Pt_Si defect in the first atomic layer of Si-terminated t-WSi2(112) / r²SCAN+rVV10 on rescaled rev-vdW-DF2 geometries (remark: the same calculation in rev-vdW-DF2 missed its lab check on pure metals; metastable, as the impurity lies lower away from the site) / Pt_Si defect formation energy with chemical potentials from solid Pt and solid Si 0.35 eV / impurity segregation energy, E(this site) − E(same site type 4.4 Å deep) -1.77 eV
a-InGaZnO (In:Ga:Zn = 2:1:1), O atom (neighbours Ga at 1.86 Å (which has 4 O), Ga at 1.97 Å (5 O), In at 2.11 Å (6 O); 2.4 Å from the defect) at an O vacancy (charge 0; the missing O was bonded to 2 Ga and 1 Zn; nearest metals Zn at 1.5 Å, Ga at 1.6 Å, Ga at 2.3 Å, Ga at 2.5 Å and Ga at 3.4 Å) / LAK on r²SCAN geometries (remark: such values missed their lab check; a learned potential made the glass) / C_Q(¹⁷O) 4.68 MHz / EFG asymmetry parameter η 0.64
isolated neutral Ca–Mo atom pair, lowest electronic state found, unrestricted calculation / scalar-relativistic r²SCAN / expectation value of the total spin-squared operator S² at r = 0.25 Å 2.37 / expectation value of the total spin-squared operator S² at r = 0.3 Å 6.01 / expectation value of the total spin-squared operator S² at r = 0.35 Å 6.01 / expectation value of the total spin-squared operator S² at r = 0.4 Å 2.02 / expectation value of the total spin-squared operator S² at r = 0.45 Å 0.00 / expectation value of the total spin-squared operator S² at r = 0.5 Å 0.00
amorphous SiO2 film surface with an areal OH density of 4.1/nm², GeCl4 adsorbed, 1.45 nm² of surface per supercell / HSE06-D3(BJ)//r²SCAN+rVV10 (remark: not checked against measurements; one patch of a glass that a learned potential made; the reference surface relaxed to a lower form; the slab has a lower form) / molecular adsorption energy, E(surface + molecule) − E(surface) − E(molecule) -0.77 eV
Si(100) 2×1 with both atoms of every dimer bearing one Cl, etch step (*Ge)2SiCl2 + Cl2(g) → (*Ge)SiCl3 + *GeCl (Cl2 breaking the Si-Ge back bond; once the site has reacted with 1 Cl2; Ge in place of three of the site's Si neighbours), periodic surface cell, 1.18 nm² in area / r²SCAN+rVV10 (remark: includes the strain of a crowded layer) / silicon-chlorine distance in the transition-state geometry, for the bond that forms 4.49 angstrom / germanium-chlorine distance in the transition-state geometry, for the bond that forms 3.05 angstrom / Cl–Cl distance at the saddle point, bond broken by the reaction 2.05 angstrom / silicon-germanium distance in the transition-state geometry, for the bond that breaks 2.59 angstrom / lower bound on ν‡, the imaginary frequency at the saddle point 58 cm-1
gas-phase dissociation AlMe2(NMe3)⁺ → AlMe2 + NMe3⁺ / ωB97M-V//ωB97X-D3(BJ) (remark: not checked against measurements) / fragmentation energy at 0 K 4.21 eV
gaseous Pd(O2CH)2, name: bis(formato)palladium / ωB97M-V without VV10//ωB97X-D3(BJ) (remark: not checked against measurements) / mean static electronic polarizability volume α′ 9.82 Å^3
Ni (Fm-3m), solute Cd on the (111) surface, unreconstructed, with the B step (close-packed, with a triangular microfacet), on the vicinal (332) surface with terraces 11.3 Å wide, one Cd per 7.3 Å of step, with Cd as an adatom on the terrace, in an fcc hollow / GGA-PBEsol / height relative to the unrelaxed terrace 2.12 angstrom / shortest cadmium-nickel distance 2.58 angstrom
TiO2:Al (rutile, 2 Al_Ti + 1 V_O in 16 f.u.), most energetically favorable configuration examined, (101) film epitaxially constrained to the IrO2 lattice, symmetry P1 / GGA-PBEsol (remark: not checked against measurements; the rutile cell can't hold a distortion that may lower it; functionals give different space groups; for one orientation of the dopants) / strain energy relative to the unstrained cell 7.6 meV per formula unit / in-plane stress (σ_xx + σ_yy)/2 (tensile positive) -2.3 GPa / in-plane strain imposed via the basal lattice parameter (positive = tensile) -2.35 % / in-plane strain ε_∥ applied via c (> 0 for tension) 7.56 %
amorphous InGaZnO4, O atom (of a hydroxyl; neighbours Ga at 1.88 Å (which has 4 O), Zn at 2.09 Å (5 O), Zn at 2.25 Å (5 O); H at 0.974 Å; 0.97 Å from the defect) at interstitial H (charge +1; as a hydroxyl; nearest metals Ga at 2.4 Å, Zn at 2.5 Å, Zn at 2.7 Å, Zn at 2.8 Å and Ga at 3.0 Å), 1 eV broadening, energy scale calibrated to ZnO's measured peak / r²SCAN with half a core hole (remark: not checked against measurements; a learned potential made the glass) / O K-edge absorption cross section at the 1st of 2 peaks 1.68 Mb / O K-edge XAS intensity at the top of peak 2 of 2 (as a cross section) 0.51 Mb
SiCl4* dissociation to SiCl3* + Cl* at the (0001) surface of ruthenium / RPBE//rev-vdW-DF2 / transition-state level on the energy profile, with the gas-phase reactant as zero 1.14 eV
hydroxylated monoclinic HfO2(-111) with terminal and bridging OH densities of 2.3 and 2.3 nm⁻² respectively, band of the bend of OH bonded to Hf (mixed with the torsion of OH bonded to Hf; the lower in wavenumber of 2 such; one mode per cell) at the reacting site after the step Mo(CO)6 → Mo(CO)5* + CO, computational cell 1.3 nm² in area / r²SCAN+rVV10 (remark: such values missed their lab check in r2SCAN+rVV10; the product may have lower forms; less sure, as it couples to atoms that were held) / harmonic wavenumber 711 cm-1 / vibrational wavenumber in the harmonic approximation with hydrogen exchanged for deuterium 556 cm-1
Cu(111) (clean surface), Si atom (bonded to 2 H and 2 Cl, and to 2 Cu of the surface) of intact adsorbed SiH2Cl2, adsorption density 1.14 nm⁻² / RPBE ΔSCF on r²SCAN+rVV10 geometries (remark: its lab check passed, but had no case like this) / BE(Si 2p3/2) relative to the Fermi edge with single-line experimental calibration 101.35 eV
gas-phase reaction BMe2(OiPr) → BMe2 + OiPr / PBE0-D3(BJ) / B-O bond length to the leaving ligand in the reactant 1.358 angstrom / summed Wiberg-Mayer bond order to the departing ligand 1.22 / inverse compliance constant of the breaking bond 623 N/m / net Bader charge on the leaving group in the reactant -0.78 e / vertical electronic dissociation energy (unrelaxed fragments) 582 kJ mol⁻¹
ZrO2 in non-crystalline form, one Ne atom, most favorable site in one cell, center to nearest glass atom 2.28 Å before insertion, shortest contact after insertion 2.48 Å for Ne–O / r²SCAN on r²SCAN+rVV10 geometries (remark: not checked against measurements; a learned potential made the glass) / ΔE_sol (free gas → dissolved state, negative if exothermic) 0.44 eV
the gas-phase ion-pair formation e⁻ + SiF3(NMe2) → SiF3⁻ + NMe2⁺ + e⁻ / B2GP-PLYP-D3(BJ)//ωB97X-D3(BJ) (remark: not checked against measurements; a ground state's spin is unsure; the ion is taken intact, though it has a lower isomer) / thermodynamic threshold (T = 0 K) 11.00 eV
isolated neutral Sr–Xe atom pair, lowest electronic state found, unrestricted calculation / scalar-relativistic r²SCAN / expectation value of the total spin-squared operator S² at r = 3.75 Å 0.00 / expectation value of the total spin-squared operator S² at r = 4 Å 0.00 / expectation value of the total spin-squared operator S² at r = 4.4 Å 0.00
F at the coincidence interface of Rh(111) with β-Si3N4(0001), one solute atom per 1.56 nm², matched at 25:3 surface cells, rotated by 30°, Si3N4 strained by 2% and 2% / RPBE (remark: the same calculation in r2SCAN missed its lab check; an idealized interface, with no sites tried inside the Si3N4; includes a transfer of charge that parted faces wouldn't have) / Rice-Wang change in cleavage work per impurity atom (negative when embrittling), impurity left on the Si3N4 side of the cleaved interface -2.39 eV
[010]-axis (102) symmetric tilt GB in rutile-structured TiO2 / GGA-PBEsol (remark: from thin grains and few k-points, so it can be tenths of an eV off; may depend on the cell's size) / theoretical band gap 2.02 eV
amorphous SiO_x (x = 1.75) in a supercell of composition Si40O70, reaction Si-Si + H2O → Si-OH + H-Si of one molecule with one Si-Si bond, at one 2.35 Å bond picked for a low product and as typical, with the attacked Si bonded to 3 O and 1 Si, and the leaving Si to 3 O and 1 Si at angles of 102°, 103° and 132° to the bond / r²SCAN on r²SCAN+rVV10 geometries (remark: not checked against measurements; the glass is a bond-switching model) / energy of the pre-reaction complex relative to the gas-phase molecule and the bare glass -0.42 eV
tetragonal MoSi2 (molybdenum disilicide) (No. 139), Ge(i) diffusion / RPBE on r²SCAN geometries (remark: not checked against measurements; a lower, disordered structure isn't counted) / in-plane migration barrier, (001) plane 0.80 eV / E_m (3D) 2.62 eV
gas-phase reaction SiCl(CH3)3 + SiH3OH → Si(CH3)3(OSiH3) + HCl, second reactant: a molecular model of a lone silanol, in its smallest model; surface modeled: silica / transition-state theory with Eckart tunneling on PW6B95-D3(BJ)//ωB97X-D3(BJ) (remark: not checked against measurements) / log10 k_HPL at 100 °C (k in cm³/molecule/s) -29.6 / log10 k_HPL at 200 °C (k in cm³/molecule/s) -26.5 / log10 k_HPL at 300 °C (k in cm³/molecule/s) -24.5 / log10 k_HPL at 400 °C (k in cm³/molecule/s) -23.0
isolated neutral Ru–I atom pair, lowest electronic state found, relative to the separated-atom limit / scalar-relativistic LDA (remark: not checked against measurements) / energy relative to the separated atoms at R = 1.4 Å 44.44 eV / energy relative to the separated atoms at R = 1.5 Å 27.32 eV / energy relative to the separated atoms at R = 1.6 Å 16.20 eV / energy relative to the separated atoms at R = 1.8 Å 3.829 eV / energy relative to the separated atoms at R = 2 Å -1.400 eV / energy relative to the separated atoms at R = 2.2 Å -3.346 eV
3L-WSe2 with AbA/CaC/AbA stacking order, sites labeled bottom to top, uppercase for anions and lowercase for cations / LDA (remark: not checked against measurements; the LDA lacks long-range dispersion) / binding energy per pair of adjacent layers 12.47 meV/Å^2